## Re$_2$SeTe$_3$ (P2$_1$/m, No. 11)
rev-vdW-DF2 results
volume: 24.4 Å³/atom

## Ag$_2$Br$_3$ (R$\bar{3}$c, No. 167)
GFN1-xTB (tight binding) results
volume: 27.3 Å³/atom

## Co2In2O5 (P63/mmc)
PBE+U results
volume: 13.4 Å³/atom

## Ir2PtNiAl4 (Pm)
PBEsol results
volume: 13.6 Å³/atom